Calculated properties

Task: estimate the PBE0-D3(BJ) result for the gas-phase reaction SnMe3(NHMe) → SnHMe3 + HN=CH2 (remark: not checked against measurements).
Answer: one-step activation enthalpy at 298 K 246.8 kJ mol⁻¹ and activation entropy ΔS‡ at T = 298 K and p = 1 bar for a single step -19 J/(mol K)

Q: What does PW6B95-D3(BJ)//ωB97X-D3(BJ) give for gas-phase abstraction from MoO2Cl2 by CH3 to form MoO2Cl and CH3Cl (remark: the same calculation in ωB97M-V missed its lab check on activation energies; the saddle lies below the separated products)?
A: The 298 K activation enthalpy for the doublet channel measured from the separated-reactant asymptote is 43.9 kJ mol⁻¹.